Calculated properties

Crystal & Case & Functional & Remark & Result \\
\hline
Si-rich a-SiN:H with 13 at.% H (Si$_{52}$N$_{56}$H$_{16}$ model) & reaction Si-N + HBr → Si-Br + H-N of one molecule with one Si-N bond, at one 1.78 Å bond picked for a low transition state, with the attacked Si bonded to 3 N and 1 Si, and the leaving N to 3 Si at angles of 103° and 113° to the bond & r²SCAN+rVV10 & barely checked against measurements; the glass is a bond-switching model; probably about 0.2 eV too low, to judge by coupled cluster on molecules; the attacked bond doesn't fully break & transition-state energy (relative to the free gas and the empty glass) -0.30 eV \\
amorphous GeS2 & reaction Ge-S + HBr → Ge-Br + H-S of one molecule with one Ge-S bond, lowest found in a search over such bonds & PBE0-D3(BJ) on r²SCAN+rVV10 geometries & barely checked against measurements; a learned potential made the glass; probably about 0.2 eV too low, to judge by coupled cluster on molecules; the molecule may have easier ways to react & transition-state energy (relative to the free gas and the empty glass) -0.24 eV \\
bare rutile SnO2(110) & reaction Hf(NMe2)4 → Hf(NMe2)3* + NMe2* (dissociative adsorption), 1.29 nm² cell & RPBE//r²SCAN+rVV10 & r2SCAN+rVV10 missed its lab check on barriers; a higher saddle may lie on the way; charge probably enters the slab's conduction band, so it's sensitive to the k-mesh and method; its electronic state is in doubt; sensitive to the slab's thickness; the saddle covers only a later part of the step & transition-state energy (relative to the separated reactants) -0.63 eV \\
amorphous SiOCN with 11% H (modelled as Si40O40N18C10H14) & reaction Si-O + HCl → Si-Cl + H-O of one molecule with one Si-O bond, at one 1.66 Å bond picked as typical, with the attacked Si bonded to 2 O, 1 N and 1 C, and the leaving O to 2 Si at an angle of 120° to the bond & rev-vdW-DF2 on r²SCAN+rVV10 geometries & barely checked against measurements; the glass is a bond-switching model; probably about 0.2 eV too low, to judge by coupled cluster on molecules; the highest of 2 saddles & transition-state energy (relative to the free gas and the empty glass) 1.97 eV; activation barrier (from the molecule's lowest state beside the bond) 1.98 eV \\